Calculated properties

At the DD-r²SCAN level, the platinum-sodium pair (Pt<sub>Si</sub>–Na<sub>i</sub>) in elemental silicon (Si) (net spin 0 μB at charge +1 and 1 μB at charge 0) (remark: the spin is unsure) shows a mass-weighted displacement ΔQ between the charge states (+1/0) of 2.14 amu^½ Å and a largest displacement of an atom between the charge states (+1/0) of 0.14 Å. According to r²SCAN+rVV10, the reaction SiMe3(NMe2) → C5H14NSi* + H* (by C-H scission, with the H going to the surface's Cl; SiMe3(NMe2) = (dimethylamino)trimethylsilane) on Cu(100), with half a layer of Cl in fourfold hollows (c(2×2)) (1.01 nm² cell) (remark: this method missed its lab check on barriers) has an activation barrier (from the adsorbed state) of 2.20 eV and a transition-state energy (relative to the separated reactants) of 1.62 eV. According to r²SCAN+rVV10, NbCl5 adsorbed on Ru(0001), with a quarter layer of O in hcp hollows (2×2) (coverage 0.99 per nm², intact) has a deformation energy of the surface of 0.29 eV, a deformation energy of the adsorbate of 2.14 eV, an interaction energy of the deformed adsorbate and surface of -5.80 eV, a nonlocal dispersion term of the adsorption energy of -0.92 eV, a zero-point energy change on adsorption of 0.02 eV and a highest harmonic wavenumber of the adsorbate of 383 cm-1. According to HISS, F_O in amorphous In-Zn oxide (In:Zn = 2:1) (at an O site originally bonded to Zn at 1.90 Å, In at 2.05 Å, In at 2.08 Å) (remark: a learned potential made the glass; not checked against measurements; one site in one model) has a reaction energy of filling the O vacancy (negative if favourable) (from ½F2, charge 0 when empty and +1 when filled, Fermi level at the conduction band minimum) of -4.18 eV and a reaction energy of filling the O vacancy (negative if favourable) (from ½F2, charge +2 when empty and +1 when filled, Fermi level at the conduction band minimum) of -4.34 eV. According to RPBE on rescaled rev-vdW-DF2 geometries, subsurface interstitial B under the Si-terminated CoSi2(111) surface (2.0 B atoms/nm², most stable site 2.58 to 5.16 Å deep) (remark: the same calculation in rev-vdW-DF2 missed its lab check on pure metals; the thin clean slab is slightly more stable with its upper planes slid) has an absorption energy (B taken from gaseous BH3 minus 3/2 H2, negative if exothermic) of 1.16 eV and an energy relative to B on the surface of 1.06 eV. According to B3LYP-D4/C-PCM, the first transition state in the aqueous cleavage of the Si-Si bond of Si(GeH3)2(OH)-SiH3 (a cluster model of SiGe) by F⁻ (3 further explicit waters, etchant at 1 mol/L, associative path; at this point: Si-F forms) has a Si-Si distance (bond to the leaving group) of 2.351 Å, a magnitude of the imaginary frequency of 79 cm-1, a Si-F distance (forming bond) of 2.091 Å and an angle between the forming bond and the bond to the leaving group of 80 degrees. According to r²SCAN+rVV10, the reaction [C5H7O2]* + Hf(NMe2)4 → NMe2* + [C5H7O2]Hf(NMe2)3* (Hf(NMe2)4 = tetrakis(dimethylamido)hafnium) at a full inhibitor layer of acetylacetone (enol) (bound by Hacac + OH* → C5H7O2* + H2O; 2.8 per nm²) on Cu<sub>2</sub>O(100) with 5.6 bridging OH/nm² (model of native copper oxide) (1.43 nm² cell) (remark: not checked against measurements; from a constrained structure, not a true saddle) has a transition-state energy (relative to the separated reactants) of 1.24 eV and an activation barrier (from the adsorbed state) of 1.86 eV. At the rev-vdW-DF2 level, the band of the Al-N stretch of NH2 bonded to Al and Mo (mixed with the rock of NH2 bonded to Al and Mo; wag of NH2 bonded to Al; one mode per cell) at the reacting site after the step N-H* + MoO2Cl2 → N-MoO2Cl* + HCl on AlN(10-10) fully covered with Al–NH<sub>2</sub> and N–H groups (one adsorbate per top-layer Al or N) (0.9 nm² cell) (remark: the product may have lower forms) shows a mean length of the stretching bonds of 1.915 Å. At the HSE06 ΔSCF on r²SCAN geometries level, an O atom (neighbours In at 2.08 Å (which has 4 O), In at 2.10 Å (5 O), In at 2.23 Å (5 O), In at 2.56 Å (6 O)) in low-density non-crystalline InGaZnO<sub>4</sub> (mass density 4.75 g/cm³) (defect-free, quenched sample 1) (remark: not checked against measurements; a learned potential made the glass) shows a core-level O 1s binding-energy shift (relative to its element's mean in the defect-free film) of -0.05 eV. At the ωB97M-V//ωB97X-D3(BJ) level, dissociative electron attachment to gas-phase TeOBr yielding TeO⁻ + Br (remark: not checked against measurements) shows a thermochemical threshold energy at 0 K of 0.22 eV. At the HSE06 level, the nitrogen-vacancy pair (N<sub>O</sub>–v<sub>Zn</sub>) in zinc(II) oxide (ZnO) (charge -2, spin 1/2, about Cs symmetry, nucleus: N with 3 Zn at 1.90 to 1.91 Å, part of the defect and with the most spin) shows an isotropic ¹⁴N hyperfine coupling a of 35.6 MHz, an axial ¹⁴N hyperfine coupling b (A∥ = a + 2b) of 39.2 MHz, a quadrupole coupling eQVzz/h of ¹⁴N of 4.95 MHz, a field-gradient asymmetry η of 0.02, a net spin on the atom (in its Voronoi cell) of 0.901 electrons and a net s spin on the atom (in its PAW sphere) of 0.024 electrons. According to r²SCAN with HSE06 band edges, phosphorus at the nitrogen position in β-trisilicon tetranitride (on the 6h site with 3 Si neighbours at a mean 1.74 Å) (remark: a charge may not be stable; the carriers may be the host's own; the host's gap may be too narrow) has a transition level above valence band (+2/+1) of 0.04 eV and a transition level below conduction band (+2/+1) of 5.72 eV.